Computed values

KAuF6 in R-3, rhombohedral; DFT-PBEsol; elastic Debye temperature θD 163.8 K
Ta3NbW2Mo2 in I4mm, tetragonal; DFT (LDA) (remark: doubtful: it includes the strain energy of another functional's geometry); ΔHf -0.12 eV/atom
As2SO in P-1, triclinic; rVV10; ΔHf -0.43 eV/atom
Sc2Ag3 in I4/mmm, tetragonal; PET-OMat-S (machine-learned potential); c44 42.92 GPa; Poisson's ratio (Voigt–Reuss–Hill average) 0.330